- spessartine (Al2Mn3Si3O12): r2SCAN+D4 (remark: in its own antiferromagnetic order) net magnetic moment μ 0.0 μB/atom